tetragonal Mg2Pd2Pt4B (No. 139)
functional: r2SCAN
number of electrons in occupied 4d states per Pd atom: 9.4
occupied Pd 4d band centre relative to EF: -2.80 eV
number of electrons in occupied 5d states per Pt atom: 9.1
occupied Pt 5d band centre relative to EF: -3.13 eV
number of electrons in occupied 2p states per B atom: 2.5
occupied B 2p band centre relative to EF: -5.36 eV

Heusler MgPd2In
functional: r2SCAN
number of electrons in occupied 4d states per Pd atom: 9.5
occupied Pd 4d band centre relative to EF: -3.22 eV
number of electrons in occupied 5s states per In atom: 1.2
occupied In 5s band centre relative to EF: -6.40 eV
number of electrons in occupied 5p states per In atom: 2.5
occupied In 5p band centre relative to EF: -3.27 eV

monoclinic C12H18N2S4 (No. 14)
functional: r2SCAN+rVV10
number of electrons in occupied 3p states per S atom: 4.0
barycentre of the filled part of the S 3p band referenced to the valence band edge Ev: -2.57 eV

Ni3ZnSi5 (C2/c)
functional: r2SCAN
number of electrons in occupied 3d states per Ni atom: 8.9
occupied Ni 3d band centre relative to EF: -3.23 eV
number of electrons in occupied 3d states per Zn atom: 9.9
occupied Zn 3d band centre relative to EF: -7.65 eV
number of electrons in occupied 3p states per Si atom: 2.9
occupied Si 3p band centre relative to EF: -4.66 eV

monoclinic Ti2Co2BiSb (No. 6)
functional: r2SCAN
number of electrons in occupied 3d states per Ti atom: 2.9
barycentre of the filled part of the Ti 3d band referenced to the valence band edge Ev: -1.48 eV
number of electrons in occupied 3d states per Co atom: 8.1
barycentre of the filled part of the Co 3d band referenced to the valence band edge Ev: -1.36 eV
number of electrons in occupied 6s states per Bi atom: 1.6
barycentre of the filled part of the Bi 6s band referenced to the valence band edge Ev: -11.47 eV

cubic Ta6RhPt (No. 200)
functional: r2SCAN
number of electrons in occupied 5d states per Ta atom: 4.0
occupied Ta 5d band centre relative to EF: -2.63 eV
number of electrons in occupied 4d states per Rh atom: 8.1
occupied Rh 4d band centre relative to EF: -3.51 eV
number of electrons in occupied 5d states per Pt atom: 8.7
occupied Pt 5d band centre relative to EF: -4.79 eV

triclinic Eu3AuO6 (No. 2)
functional: r2SCAN
number of electrons in occupied 2p states per O atom: 4.8
barycentre of the filled part of the O 2p band referenced to the valence band edge Ev: -2.64 eV

orthorhombic CrCo5Al6 (No. 65)
functional: r2SCAN
number of electrons in occupied 3d states per Cr atom: 5.2
occupied Cr 3d band centre relative to EF: -2.53 eV
number of electrons in occupied 3d states per Co atom: 8.1
occupied Co 3d band centre relative to EF: -2.04 eV
number of electrons in occupied 3p states per Al atom: 2.3
occupied Al 3p band centre relative to EF: -4.32 eV

V3WIr4 (Pmmm)
functional: r2SCAN
number of electrons in occupied 3d states per V atom: 3.9
occupied V 3d band centre relative to EF: -2.03 eV
number of electrons in occupied 5d states per W atom: 4.9
occupied W 5d band centre relative to EF: -3.26 eV
number of electrons in occupied 5d states per Ir atom: 7.9
occupied Ir 5d band centre relative to EF: -3.55 eV

orthorhombic La2CoO5 (No. 62)
functional: r2SCAN+U
number of electrons in occupied 2p states per O atom: 4.8
occupied O 2p band centre relative to EF: -1.92 eV

orthorhombic MoNi6Zn (No. 25)
functional: r2SCAN
number of electrons in occupied 4d states per Mo atom: 5.4
occupied Mo 4d band centre relative to EF: -3.46 eV
number of electrons in occupied 3d states per Ni atom: 8.9
occupied Ni 3d band centre relative to EF: -2.07 eV
number of electrons in occupied 3d states per Zn atom: 10
occupied Zn 3d band centre relative to EF: -7.32 eV

tetragonal Nb4AlB (No. 124)
functional: r2SCAN
number of electrons in occupied 4d states per Nb atom: 4.2
occupied Nb 4d band centre relative to EF: -2.01 eV
number of electrons in occupied 3p states per Al atom: 2.3
occupied Al 3p band centre relative to EF: -2.69 eV
number of electrons in occupied 2p states per B atom: 2.4
occupied B 2p band centre relative to EF: -3.03 eV

monoclinic NiPtAu2Sn6 (No. 14)
functional: r2SCAN
number of electrons in occupied 5s states per Sn atom: 1.6
occupied Sn 5s band centre relative to EF: -7.15 eV
number of electrons in occupied 5p states per Sn atom: 2.5
occupied Sn 5p band centre relative to EF: -3.37 eV

Ta3Nb3Ru2 (Immm)
functional: r2SCAN
number of electrons in occupied 5d states per Ta atom: 3.9
occupied Ta 5d band centre relative to EF: -2.39 eV
number of electrons in occupied 4d states per Nb atom: 4.2
occupied Nb 4d band centre relative to EF: -2.38 eV
number of electrons in occupied 4d states per Ru atom: 7.3
occupied Ru 4d band centre relative to EF: -3.16 eV

AlSbO3 (P212121)
functional: r2SCAN+rVV10
number of electrons in occupied 3p states per Al atom: 0.7
barycentre of the filled part of the Al 3p band referenced to the valence band edge Ev: -3.47 eV
number of electrons in occupied 5s states per Sb atom: 1.5
barycentre of the filled part of the Sb 5s band referenced to the valence band edge Ev: -5.31 eV
number of electrons in occupied 5p states per Sb atom: 1.5
barycentre of the filled part of the Sb 5p band referenced to the valence band edge Ev: -2.94 eV

tetragonal LaTc2Si2B (No. 123)
functional: r2SCAN
number of electrons in occupied 3p states per Si atom: 2.7
occupied Si 3p band centre relative to EF: -3.61 eV
number of electrons in occupied 2p states per B atom: 2.3
occupied B 2p band centre relative to EF: -3.90 eV